compound & symmetry & system & functional & remark & result \\
\hline
bixbyite In2O3 & Ia-3 & Tc on In's site, on the In site with 6 O neighbours at a mean 2.19 Å, net spin 1 μB at charge +3 and 2 μB at charge +2 & DD-r²SCAN & the host also self-traps holes; from an extrapolated curve; such barriers missed their lab check, and real ones can be far lower & hole capture barrier E$_b$ (classical, CCD, initial charge state q = +2) 0.00 eV \\
w-aluminium nitride & - & V$_{N}$-Ga$_{Al}$ complex, net spin 1 μB at charge +2 and 0 μB at charge +1 & HISS & such barriers missed their lab check, and real ones can be far lower & hole capture barrier E$_b$ (classical, CCD, initial charge state q = +1) 0.01 eV; Marcus barrier for hole capture in charge state +1 0.00 eV \\
zinc-blende GaP & F-43m & Rh on Ga's site, net spin 2 μB at charge 0 and 3 μB at charge -1, in a metastable form at charge 0 & HISS & such barriers missed their lab check, and real ones can be far lower & E$_b$,n (classical, CC diagram, q = 0 before capture) 2.38 eV; non-radiative electron-capture barrier by Marcus theory, starting from charge state 0 2.21 eV; Marcus barrier for hole capture in charge state -1 0.62 eV \\
4H-carborundum & - & missing carbon atom neighboring vanadium on the silicon site, on the hexagonal site of C and the hexagonal site of Si, net spin 1 μB at charge 0 and 0 μB at charge -1 & DFT-r2SCAN & the spin is unsure; from an extrapolated curve; such barriers missed their lab check, and real ones can be far lower & hole capture barrier E$_b$ (classical, CCD, initial charge state q = -1) 0.47 eV \\
monoclinic hafnium dioxide & P2$_1$/c, no. 14 & H$_{i}$-Y$_{Hf}$ complex, net spin 1 μB at charge +1 and 0 μB at charge 0 & DD-r²SCAN & the host also self-traps holes; from an extrapolated curve; such barriers missed their lab check, and real ones can be far lower & hole capture barrier E$_b$ (classical, CCD, initial charge state q = 0) 0.05 eV; Marcus barrier for hole capture in charge state 0 0.06 eV \\
beta-gallia & C2/m, no. 12 & Os$_{Ga}$, on the Ga site with 6 O neighbours at a mean 2.00 Å, net spin 3 μB at charge +2 and 2 μB at charge +1 & DD-r²SCAN & from an extrapolated curve; such barriers missed their lab check, and real ones can be far lower & E$_b$,n (classical, CC diagram, q = +2 before capture) 1.17 eV \\
β-trisilicon tetranitride & - & Ti$_{Si}$-C$_{Si}$ complex, net spin 0 μB at charge -2 and 1 μB at charge -3, in a metastable form at charge -2 & HISS & it has rearranged away from the named sites; such barriers missed their lab check, and real ones can be far lower & E$_b$,n (classical, CC diagram, q = -2 before capture) 0.49 eV; non-radiative electron-capture barrier by Marcus theory, starting from charge state -2 0.49 eV \\
α-aluminium oxide & - & Ta$_{i}$, net spin 1 μB at charge +2 and 2 μB at charge +1 & DFT-r2SCAN & one charge is never the lowest (negative U); such barriers missed their lab check, and real ones can be far lower & E$_b$,n (classical, CC diagram, q = +2 before capture) 0.65 eV; non-radiative electron-capture barrier by Marcus theory, starting from charge state +2 0.63 eV \\
indium gallium zinc oxide (InGaZnO$_4$) & P2/m, no. 10 & V$_{Ga}$-Hf$_{In}$ complex, with its cations ordered, on the In site with 6 O neighbours at a mean 2.19 Å, net spin 3 μB at charge +3 and 2 μB at charge +2 & HISS & the same atoms are lower as another defect; the spin is unsure; an unsure charge correction; from an extrapolated curve; such barriers missed their lab check, and real ones can be far lower & E$_b$,n (classical, CC diagram, q = +3 before capture) 0.49 eV \\
HfZrO4 & Pc & N on O's site, on the O site with 2 Hf + 2 Zr neighbours at a mean 2.19 Å, net spin 0 μB at charge +5 and 1 μB at charge +4, in a metastable form at charge +5 & DFT-r2SCAN & it has rearranged away from the named sites; one charge is never the lowest (negative U); an unsure charge correction; one charge would lose its carrier to a band; a lower structure may be missing; the host also self-traps holes; such barriers missed their lab check, and real ones can be far lower & hole capture barrier E$_b$ (classical, CCD, initial charge state q = +4) 0.47 eV \\
hexagonal lanthanum(III) oxide & P$\bar{3}$m1, no. 164 & Cr$_{La}$, net spin 2 μB at charge +1 and 3 μB at charge 0 & DD-r²SCAN & from an extrapolated curve; such barriers missed their lab check, and real ones can be far lower & E$_b$,n (classical, CC diagram, q = +1 before capture) 0.24 eV \\
wurtzite gallium(III) nitride & P6$_3$mc, no. 186 & Sc$_{Ga}$-Li$_{Ga}$ complex, net spin 3 μB at charge +1 and 2 μB at charge 0 & DFT-HSE06 & the same atoms are lower as another defect; the spin is unsure; the carrier changes its orbital on the way; from an extrapolated curve; such barriers missed their lab check, and real ones can be far lower & hole capture barrier E$_b$ (classical, CCD, initial charge state q = 0) 0.12 eV; Marcus barrier for hole capture in charge state 0 0.12 eV \\
rhombohedral LaAlO3 & R-3c & interstitial H, net spin 1 μB at charge 0 and 0 μB at charge -1 & HISS & one charge is never the lowest (negative U); one vibration describes it poorly; from an extrapolated curve; such barriers missed their lab check, and real ones can be far lower & E$_b$,n (classical, CC diagram, q = 0 before capture) 0.00 eV \\
C-type yttrium(III) oxide & - & N$_{O}$, net spin 2 μB at charge +3 and 1 μB at charge +2 & DFT-HSE06 & it has rearranged away from the named sites; one charge is never the lowest (negative U); the host also self-traps holes; such barriers missed their lab check, and real ones can be far lower & hole capture barrier E$_b$ (classical, CCD, initial charge state q = +2) 0.00 eV; Marcus barrier for hole capture in charge state +2 0.00 eV \\
anatase titania & - & Ni$_{Ti}$, net spin 1 μB at charge +1 and 0 μB at charge 0 & DFT-HSE06 & the same atoms are lower as another defect; a lower electronic state was found; the host also self-traps holes; from an extrapolated curve; such barriers missed their lab check, and real ones can be far lower & hole capture barrier E$_b$ (classical, CCD, initial charge state q = 0) 0.04 eV; Marcus barrier for hole capture in charge state 0 0.04 eV \\
diamond cubic Si & Fd-3m & As on Si's site next to interstitial F, net spin 0 μB at charge +2 and 1 μB at charge +1 & DFT-HSE06 & one charge is never the lowest (negative U); the pair isn't bound at some charges; such barriers missed their lab check, and real ones can be far lower & hole capture barrier E$_b$ (classical, CCD, initial charge state q = +1) 0.13 eV \\